DFT results

1. Ra2VCl6 [No. 14]: r2SCAN+U+rVV10 enthalpy of formation -2.47 eV per atom
2. HfTi4Ir [No. 12]: r²SCAN 5d-projected local density of states at the Fermi level per eV per hafnium atom 0.48, 3d-projected local density of states at the Fermi level per eV per titanium atom 0.86, 5d-projected local density of states at the Fermi level per eV per iridium atom 0.12